DFT results

With r²SCAN, we obtain for substitutional Be on the Ga site at a pure-screw threading dislocation (b = c) in gallium nitride (GaN) (P6_3mc, hexagonal) (b = [0001], u = [0001], lowest-energy core of those found, linear defect density 1/(10.4 Å)) a nearest-neighbor distance of Be at the dislocation core, charge state +1 of 1.56 Å, a Loewdin partial charge of the beryllium atom at the dislocation core, for overall defect charge +1 of 1.57 e, a distance from the dislocation core center to the most stable site, q = +1 of 1.3 Å and an excess Voronoi cell volume in the defect-free core at its preferred segregation site (charge state +1) of 9.0 %.